Relaxed structures from a DFT study of a free-standing (0001) film of 4 cation layers cut from wurtzite (P63mc) ZnO; 2×2 cell, with 2 × (OH⁻ added on the positive face and H⁺ added on the negative face) per 36 Å² cell

They can include metastable forms, forms that only their symmetry keeps from distorting, and reference structures, such as a clean host or a free molecule. Many lattices were held, and may come from another functional. Learned potentials proposed many of the starting structures, and made any amorphous part.

A film (4 H, 18 O and 16 Zn atoms), relaxed in r2SCAN+rVV10:
38
Lattice="6.4613 0 0 3.2307 5.5957 0 0 0 25.5" pbc="T T F"
H 3.236 1.868 7.019
H 8.082 4.666 7.019
O 3.234 1.869 7.983
O 6.48 1.886 8.011
O 4.864 4.684 8.011
O 8.08 4.667 7.983
Zn 1.521 0.888 8.611
Zn 4.946 0.991 8.641
Zn 6.367 3.686 8.611
Zn 3.331 3.789 8.641
O 4.819 0.908 10.576
O 1.632 0.955 10.605
O 3.204 3.706 10.576
O 6.478 3.753 10.605
Zn 6.445 1.87 11.184
Zn 4.829 4.667 11.184
Zn 3.242 1.861 11.29
Zn 8.088 4.659 11.29
O 6.383 1.865 13.142
O 4.768 4.663 13.142
O 3.272 1.854 13.259
O 8.118 4.652 13.259
Zn 1.57 0.949 13.706
Zn 6.416 3.747 13.706
Zn 4.869 0.905 13.973
Zn 3.254 3.703 13.973
O 1.479 1.044 15.622
O 6.325 3.841 15.622
O 4.895 0.863 16.004
O 3.28 3.661 16.004
Zn 6.451 2.032 16.415
Zn 4.835 4.83 16.415
Zn 3.137 1.702 16.485
Zn 7.983 4.5 16.485
O 2.522 0.315 17.857
O 7.368 3.113 17.857
H 7.922 2.632 18.481
H 6.306 5.43 18.481
